Computed values

## baddeleyite-type hafnium oxide, osmium-on-hafnium substitution, net spin 2 μB at charge 0 and 1 μB at charge -1
r2SCAN meta-GGA results
remark: such energies were too low in their lab check
vertical emission energy if radiative (electron capture at charge 0): 0.95 eV
vertical photoionization energy (electron release from charge -1): 2.50 eV

## 4H-silicon carbide, ruthenium-on-carbon substitution, on the 2a site with 4 Si neighbours at a mean 1.89 Å, with the pure elements as reservoirs
HSE06 hybrid DFT results
remark: a hybrid suits this metal reservoir poorly; not checked against measurements
formation energy with Fermi level at valence band top (charge -2): 10.61 eV

## O vacancy near the interface of orthorhombic Hf0.5Zr0.5O2(100) on amorphous Al2O3, 0.0 Å into the amorphous Al2O3 from interface 1, total charge 0, reaction: among the atoms of the O vacancy + H2, a step that breaks Al-H and Al-H and forms Zr-H and Hf-H
r²SCAN + transition-state theory with a kT/h prefactor results
remark: one path at one site in one model; a more direct path may be much lower; a higher saddle may be missing; more than one step, with one saddle converged; not checked against measurements
log10 of the zero-point-corrected forward rate per second (at 125 °C): 0.1
log10 of the zero-point-corrected forward rate per second (at 400 °C): 5.6

## inward migration of atomic hydrogen at the (110) surface of niobium, 1.6 H atoms/nm², from its most stable site on the surface to that up to 2.15 Å deep, no tunneling
BEEF-vdW + harmonic transition-state theory on rescaled rev-vdW-DF2 geometries and vibrations results
log10 of the rate constant in s⁻¹ (200 °C): 2.7
log10 of the rate constant in s⁻¹ (300 °C): 4.5
log10 of the rate constant in s⁻¹ (400 °C): 5.8

## β-silicon nitride, oxygen-on-nitrogen substitution, 2c (on the threefold axis) N site, charge -1, no free-carrier scattering, 1e20 defects/cm³, averaged over directions
PBEsol (partly with r²SCAN force constants) + T-matrix and Boltzmann transport results
remark: the same calculation in r2SCAN missed its lab check on dopants that give free carriers; the defect's scattering is probably a little low; this method makes the pure crystal's conductivity far too high
lattice thermal conductivity at 300 K (free paths limited by boundaries to 20 nm): 16.7 W/(m K)
lattice thermal conductivity at 300 K (free paths limited by boundaries to 100 nm): 33.1 W/(m K)
lattice thermal conductivity at 300 K (free paths limited by boundaries to 1000 nm): 62.2 W/(m K)

## gallium nitride (GaN), silicon-on-nitrogen substitution
DD-RSH-CAM results
remark: this method missed its lab check
transition level above valence band (+3/+1): 1.28 eV
transition level below conduction band (+3/+1): 2.36 eV
transition level above valence band (+1/0): 1.61 eV
transition level below conduction band (+1/0): 2.02 eV
transition level above valence band (0/-1): 2.14 eV
transition level below conduction band (0/-1): 1.50 eV
experiment: GaN (P63mc): defect level below the conduction band 17 meV (for Si, donor, activation energy), defect level above the valence band 224 meV (for Si, acceptor on N site, low concentration), defect level above the valence band 0.19 eV (for Si, acceptor, N site); GaN (wurtzite, P63mc): defect level below the conduction band 29 meV (for Si, donor, infrared spectroscopy)

## one Rh atom on free-standing monolayer 1H-MoSe2 with a vacancy of one Mo and three of its Se neighbours (cut from the upper face), where it lands from above
r²SCAN+rVV10 results
Bader charge of Rh: -0.12 e
Hirshfeld moment of Rh: 0.03 μB
net spin moment: 1 μB
shortest Rh-Se distance: 2.39 Å
shortest Rh-Mo distance: 2.78 Å

## gaseous SnHF2, name: difluorohydridotin
ωB97M-V//ωB97X-D3(BJ) results
remark: not checked against measurements
vertical ionization energy: 10.00 eV
adiabatic ionization energy: 8.92 eV
vertical electron affinity: 2.45 eV
adiabatic electron affinity: 3.01 eV
anion vertical detachment energy: 3.36 eV

## gas-phase dissociative ionization e⁻ + IrCp(CO)(NCMe) → IrCp(CO) + MeCN⁺ + 2 e⁻, NCMe: acetonitrile
PBE0-D3(BJ)//ωB97X-D3(BJ) results
remark: not checked against measurements; a ground state's spin is unsure
thermochemical threshold energy at 0 K: 13.52 eV

## a-InGaZnO (In:Ga:Zn = 1:2:1), O atom (of a hydroxyl; neighbours Ga at 1.85 Å (which has 4 O), In at 2.13 Å (5 O); H at 0.999 Å; 1.0 Å from the defect) at interstitial H (charge -1; as a hydroxyl; nearest metals Ga at 2.5 Å, Ga at 2.6 Å, Ga at 2.6 Å, In at 2.7 Å and Ga at 3.4 Å)
r2SCAN meta-GGA results
remark: not checked against measurements; a learned potential made the glass; metals trap two of the electrons, and in HSE06 such forms are almost never as stable as charge +1; includes a lasting rearrangement of the glass; without the cell's charged background, about 0.2 eV higher per unit of positive charge; with the core hole its sign may differ
initial-state O 1s binding-energy shift (relative to its element's mean in the defect-free film): 0.47 eV
initial-state O 1s binding-energy shift (relative to the same atom without the defect): 0.90 eV

## nickel monoaluminide (NiAl) in Pm-3m, No. 221, palladium diffusion via vacancies, on Ni's site, paired with a vacancy of Ni
optB86b-vdW on r²SCAN geometries results
remark: the same calculation in r2SCAN missed its lab check; an upper bound
activation energy of diffusion at a fixed vacancy concentration: 2.43 eV

## splitting of Ti(NH3)Br* into TiBr* + NH3* on the mixed nitrogen/titanium-terminated TiN(100) surface
optB88-vdW//rev-vdW-DF2 results
remark: the same calculation in rev-vdW-DF2 missed its lab check
activation barrier from the adsorbed reactant: 0.54 eV

## V_O near the a-HfO2/a-InGa3Zn2O8 interface, 1.7 Å into the amorphous InGa3Zn2O8 from interface 2, at a site bonded to 2 Ga + 1 In + 1 Zn
HSE06 hybrid DFT results
remark: one site in one model; a metastable level; the glass itself may hold the carrier; includes a wider rearrangement of the stack; not converged with the cell's size; this method missed its lab check
transition level above valence band of amorphous InGa3Zn2O8 (+1/0): 2.27 eV
transition level below conduction band of amorphous InGa3Zn2O8 (+1/0): 0.59 eV
transition level above valence band of amorphous HfO2 (+1/0): 2.16 eV
transition level below conduction band of amorphous HfO2 (+1/0): 3.40 eV

## amorphous indium gallium oxide with an atomic In:Ga ratio of 3:1, In atom (bonded to 6 O at 2.12 to 2.45 Å), defect-free, quenched sample 2
HSE06 on r²SCAN geometries results
remark: such values missed their lab check, which had only other elements; a learned potential made the glass
quadrupole coupling C_Q of ¹¹⁵In: -158 MHz

## Cl_O in amorphous In-Ga-Zn-O (In:Ga:Zn = 4:1:1), at an O site originally bonded to In at 2.13 Å, In at 2.18 Å, In at 2.26 Å, In at 2.32 Å, Fermi level at the conduction band minimum, against ½Cl2 and ½O2
DD-PBE0 results
remark: a learned potential made the glass; not checked against measurements; one site in one model; may include the glass's own relaxation
formation energy (charge +1): 2.24 eV

## bare Mo(110) surface, Cl atom (in AlCl; bonded to Al) of reacted AlCl3 (split into AlCl (on Mo) and 2 × Cl (on Mo)), coverage 0.89 per nm²
r²SCAN+rVV10 results
remark: other products may be lower
bond length Cl-Al: 2.10 Å
height above the adsorbate-free surface's top heavy atom: 4.1 Å

## gaseous SeOF2, name: difluorooxoselenium
ωB97X-D3(BJ) results
Hirshfeld charge on the Se atom: 0.65 e
Hirshfeld charge on the O atom: -0.33 e
Hirshfeld charge on each F atom: -0.16 e

## zincblende GeSi, niobium-on-germanium substitution, ordered model, charge +1, Nb relaxed off the site, no free-carrier scattering, 1e20 defects/cm³
PBEsol (partly with r²SCAN force constants) + T-matrix and Boltzmann transport results
remark: the same calculation in r2SCAN missed its lab check on dopants that give free carriers; from a small supercell, whose images affect the defect strongly; the real, disordered material conducts heat much less well
lattice thermal conductivity at 300 K (free paths limited by boundaries to 20 nm): 6.62 W/(m K)
lattice thermal conductivity at 300 K (free paths limited by boundaries to 100 nm): 12.3 W/(m K)
lattice thermal conductivity at 300 K (free paths limited by boundaries to 1000 nm): 22.0 W/(m K)

## P21/c monoclinic phase of ZrO2 with Ca dopants at 6.25% of cation sites and charge-neutralizing O vacancies at 3.12% of sites, stress-free, one quasi-random Zr30Ca2O62 cell
HSE06 hybrid DFT results
remark: not checked against measurements
calculated band gap (counting any defect levels): 5.02 eV

## Cl_O in amorphous In-Ga-Zn-O (In:Ga:Zn = 5:1:6), at an O site originally bonded to Zn at 1.91 Å, Zn at 1.93 Å, Zn at 1.94 Å, Zn at 1.98 Å
HSE06 (relaxed in HSE06) results
remark: a learned potential made the glass; not checked against measurements; one site in one model
reaction energy of filling the O vacancy (negative if favourable) (from ½Cl2, charge 0 when empty and +1 when filled, Fermi level at the conduction band minimum): -1.57 eV
reaction energy of filling the O vacancy (negative if favourable) (from ½Cl2, charge +2 when empty and +1 when filled, Fermi level at the conduction band minimum): -1.82 eV

## interstitial H in amorphous Ga-Zn oxide (Ga:Zn = 1:5), 150-atom sample no. 4
HSE06 (relaxed in HSE06) + transition-state theory with r²SCAN prefactors results
remark: a learned potential made the glass; the activation energy is too high, to judge by measurements
log10 of the defect's diffusivity in cm²/s (at 100 °C, Fermi level at the conduction band minimum, with trapping at charge -1): -15.5
log10 of the defect's diffusivity in cm²/s (at 200 °C, Fermi level at the conduction band minimum, with trapping at charge -1): -12.6
log10 of the defect's diffusivity in cm²/s (at 300 °C, Fermi level at the conduction band minimum, with trapping at charge -1): -10.7
log10 of the defect's diffusivity in cm²/s (at 400 °C, Fermi level at the conduction band minimum, with trapping at charge -1): -9.3

## reaction C2F5CH2OH(g) + e⁻ → CF3CF2CH2O(g) + H⁻(g), parent molecule: 2,2,3,3,3-pentafluoro-1-propanol
ωB97M-V//ωB97X-D3(BJ) results
remark: not checked against measurements
thermochemical threshold energy at 0 K: 3.71 eV

## extra aluminum atom in a low-density model of amorphous SiO2, charge +1, Fermi level at mid-gap, mean over cells' lowest sites
HSE06 on r²SCAN geometries results
remark: not checked against measurements; the glass is a bond-switching model
solution energy (against a free Al atom): -2.60 eV

## hydrogenated amorphous silicon carbide (a-SiC:H, 42 at.% H, Si40C44H60 cell), reaction Si-Si + H2O → Si-OH + H-Si of one molecule with one Si-Si bond, at one 2.4 Å bond picked for a low transition state, with the attacked Si bonded to 3 C and 1 Si, and the leaving Si to 3 C and 1 Si at angles of 96°, 101° and 118° to the bond
r²SCAN+rVV10 results
remark: the glass is a bond-switching model; other bonds change too
zero-point correction to the transition-state energy (relative to the free gas and the empty glass): -0.06 eV

## TiCl4 adsorbed on bare InP(110), coverage 0.68 per nm², intact
RPA+rSE@PBEsol//r²SCAN+rVV10 results
remark: not checked against measurements
adsorption energy (negative if bound): -1.55 eV

## Ni in the Σ = 5 (210) symmetric tilt boundary of fcc Rh, tilt axis [001], substituting for Rh, 6.19 solute atoms per nm²
DFT-LDA results
remark: the solute changed the boundary's structure; the functionals differ on the solute's moment
magnetic moment of the Ni solute: 0.00 μB

## Pca2₁ HfO2 with 3.12% Sr on cation sites, compensated by vacancies on 1.56% of O sites, (111) film at +3% biaxial strain, one quasi-random Hf31SrO63 cell
r²SCAN+rVV10 results
density: 9.972 g/cm³
effective polar phonon frequency: 265 cm-1

## the gas-phase ion-pair formation e⁻ + (CF3CO)2O → CF3C(O)OCO⁻ (as loosely held pieces) + CF3⁺ + e⁻, parent molecule: trifluoroacetic anhydride
B2GP-PLYP-D3(BJ)//ωB97X-D3(BJ) results
remark: not checked against measurements
thermochemical threshold energy at 0 K: 8.56 eV

## the product complex of the gas-phase ligand exchange Rh(acac)(cod) + BH3 → RhH(cod) + BH2OC(CH3)(CHC(CH3)(O)), singlet; acac: acetylacetonate, cod: 1,5-cyclooctadiene
ωB97X-D3(BJ) results
entropy at 298 K and 1 bar relative to the separated reactants: -184.0 J/(mol K)
Rh-B distance (additional bond between the two reactants): 2.58 Å
Rh-B Mayer bond order (additional bond between the two reactants): 0.22
Rh-H distance (additional bond between the two reactants): 1.68 Å
Rh-H Mayer bond order (additional bond between the two reactants): 0.47
total Hirshfeld charge on the first reactant's atoms: 0.07 e

## V_Ga + 2H complex near the amorphous Al2O3/amorphous InGa3Zn2O8 interface, 2.2 Å into the amorphous InGa3Zn2O8 from interface 1
r2SCAN meta-GGA results
remark: one site in one model; this method missed its lab check
O-H bond length (charge state -1): 0.973 Å
harmonic O-H stretch wavenumber (charge state -1): 3587 cm-1
anharmonic O-H stretch wavenumber (charge state -1): 3364 cm-1
harmonic O-D stretch wavenumber (charge state -1): 2611 cm-1
anharmonic O-D stretch wavenumber (charge state -1): 2493 cm-1

## amorphous HfO2/amorphous SiO2 heterostructure, O atom (bonded to 3 Hf at 2.04 to 2.11 Å; 4.2 Å from the defect's centre; 1.6 Å into the amorphous HfO2 from the interface) at interstitial H (charge +1; 4.6 Å into the amorphous HfO2 from the interface) in a stack
HSE06 ΔSCF results
remark: atoms' shifts narrowly missed their lab check; one small model of the interface
core-level O 1s binding-energy shift (relative to the same atom without the defect): 0.19 eV

## amorphous Al2O3 with 7.2 OH/nm², GeH4 adsorbed, 1.11 nm² cell, gas at 10 Pa
transition-state theory on rev-vdW-DF2//r²SCAN+rVV10 results
remark: not checked against measurements; includes a surface proton's move; one patch of a glass that a learned potential made; the slab has a lower form
log10 of the equilibrium fractional coverage by the intact molecule, ignoring reactions (250 °C): -8.1